Formula & System & Method & Remark & ¹⁷O quadrupolar coupling constant C_Q [MHz] & EFG tensor asymmetry \\
\hline
InGaZnO$_{4}$ (amorphous) & O atom (bonded to 1 In, 1 Ga and 2 Zn at 1.93 to 2.24 Å), defect-free, melt-quenched sample 6 & DFT-r2SCAN & such values missed their lab check; a learned potential made the glass & -0.96 & 0.75 \\